Q: What does ωB97M-V//ωB97X-D3(BJ) give for gaseous (CH3)2CNH2 (remark: not checked against measurements; the ion is at best metastable)?
A: The adiabatic electron affinity is -0.32 eV.

Q: What does PBE0-D3(BJ)//ωB97X-D3(BJ) give for gaseous SnH3(OH) (name: trihydrido(hydroxo)tin) (remark: not checked against measurements; the ion is at best metastable)?
A: The adiabatic electron affinity is 0.00 eV and the anion vertical detachment energy is 1.35 eV.

Task: estimate the ωB97M-V//ωB97X-D3(BJ) result for gaseous W(tBu)Cl5 (name: (tert-butyl)pentachlorotungsten) (remark: not checked against measurements; far from the other functionals).
Answer: adiabatic electron affinity 3.94 eV and anion vertical detachment energy 4.15 eV

Q: What does ωB97M-V//ωB97X-D3(BJ) give for gaseous CH3CH2NHCH2 (remark: not checked against measurements; the ion is at best metastable)?
A: The adiabatic electron affinity is -0.37 eV.